{"formula": "Ho3GaS6", "sg": "Cmc21", "xc": "r²SCAN", "theoretical density [g/cm³]": 5.59, "signed distance to the hull of all other phases (positive above) [meV per atom]": -6}
{"formula": "GeSiO3", "sg": "R-3", "xc": "HSE06+D3", "enthalpy of formation [eV per atom]": -2.18}